| compound | space group | case | functional | remark | calculated band gap [eV] | experiment |
|---|---|---|---|---|---|---|
| Bi2Sn3Te6 | R-3m, no. 166 | - | HSE06 | without spin-orbit coupling | 0.57 | - |
| MgB2O4 | C2/c | - | HSE06 | - | 8.93 | - |
| TlPbCuAs2S5 | P-1, no. 2 | - | HSE06 | - | 1.99 | - |
| Mg3In2Se6 | R-3m, no. 166 | - | HSE06 | - | 1.57 | - |
| CuZnGaSe3 | Cm, no. 8 | - | HSE06 | - | 1.16 | - |
| ZnBeTe2 | I-42d | - | r²SCAN | - | 2.36 | - |
| Ti8O13 | C2/m, no. 12 | treated as non-magnetic | r²SCAN | - | 0.00 | - |
| InAl2N3 | Cmc21, no. 36 | - | an optimally tuned hybrid with spin-orbit coupling | - | 3.87 | - |
| SrLaMgRuO6 | P21 | - | HSE06 | - | 2.50 | - |
| lead nickel vanadate (PbNi2V2O8) | I41cd, no. 110 | - | r²SCANh | - | 3.77 | - |
| thallium iodide (TlI) | Fm-3m, no. 225 | - | HSE06 | - | 2.59 | TlI (Cmcm): band gap = 2.79 eV |
| Mg2CoZn3 | R-3m, no. 166 | - | r²SCAN | - | 0.00 | - |
| Li2BaTe2 | P-3m1, no. 164 | - | r²SCAN+rVV10 | - | 2.47 | - |
| zinc-blende magnesium sulfide | - | - | HSE06 | - | 4.52 | - |
| CaCd2Se2S | Cmc21 | - | DD-r²SCANH with spin-orbit coupling | - | 3.19 | - |
| InAsTe3 | P21/c, no. 14 | - | HSE06 | - | 1.23 | - |